Calculated properties

Calculations on the etch step (*Ge)2(*SiCl)GeCl + Cl2(g) → (*Ge)2GeCl2 + *SiCl2 (Cl2 breaking the Ge-Si dimer bond) on Si0.5Ge0.5(100)-(2×1), with one Cl on each dimer atom (at the Ge that starts bonded to Cl at 2.16, Ge at 2.44, Ge at 2.45 and Si at 2.47 Å, whose 2.47 Å bond breaks, 1.22 nm² cell) with r2SCAN+rVV10 (remark: one random arrangement of the alloy) yield a change in outward dipole moment per cell from the initial surface to the adsorbed products of 0.00 e Å. With r2SCAN+rVV10, we obtain for the etch step (*Ge)2(*GeH)Ge(OH) + HCl(g) → (*Ge)2(*GeH)GeCl + H2O(g) (HCl replacing OH) on Ge(100)-(2×1), with one OH and one H on each dimer, and every OH on the same side of the row (at the Ge that starts bonded to O at 1.80, Ge at 2.44, Ge at 2.45 and Ge at 2.52 Å, whose 1.80 Å bond breaks, 1.28 nm² cell) a change in supercell dipole along the outward surface normal, from the pre-reaction surface to the post-reaction surface free of gaseous products of -0.21 e Å.